CsRbK4Te2H2 in I4/mmm, -4.5% uniaxial strain along [110], other dimensions held / M08-SO / calculated smallest direct gap: 4.649 eV
AgAu2TeSe3I in Cm / AK13 / calculated band gap: 1.05 eV
CaCuO2 in P4/mmm / PBEsol / lowest optical phonon at the zone centre (negative if imaginary): 114.7 cm⁻¹
MgCdSi2Sb2P2 in C2 / PBEsol / hole mass (harmonic mean over directions): 0.203 m_e / shear modulus (Hill average): 26.67 GPa / Young's modulus (Hill average): 69.46 GPa / highest zone-centre vibration of the computed cell: 436.0 cm⁻¹ / energy of mixing from MgCdSi2P4 and MgCdSi2Sb4 in the I-4 structure: 47.12 meV/atom / Poisson's ratio (Hill average): 0.302
YCN2F in Cmcm / PBEsol / bulk modulus: 90 GPa
BaPtTe in P-6m2 / PBEsol (remark: without LO-TO splitting) / highest zone-center phonon: 144 cm-1
CuPbAsO4 in P-1 / r2SCAN / calculated smallest direct gap: 2.314 eV
Nb2W3Mo4 in P-3m1 / PBEsol+SOC / density of states within about 0.2 eV of the Fermi level: 0.482 states/eV per atom
VTaO4 in I4_1md / MACE-MPA-0 (machine-learned potential) / highest zone-centre vibration of the computed cell: 815.7 cm⁻¹
C4O6 in P21/c / HSE06+D3(BJ) / volume: 11.9 Å³/atom
SnSeS4 in P2/m / rVV10 / calculated band gap: 0.85 eV
Hg6S5Se in R3m / PET-OMAD-S (machine-learned potential) / formation energy: -0.19 eV/atom
Ta2O5 in Pmmn, at 5 GPa / PBEsol / calculated band gap: 2.14 eV [experimental value: Ta2O5 (phase not stated) at ambient pressure: band gap 3.9 eV]
YScO4 in Cm / PET-OMAD-S (machine-learned potential) / volume: 11.5 Å³/atom
ZrV2S4Se2 in P-3m1, -0.75% biaxial strain in the (0001) plane / rVV10 / volume: 20.6 Å³/atom
chalcopyrite CuBSe2, biaxially strained by -3% in the (100) plane / LDA / calculated smallest direct gap: 1.128 eV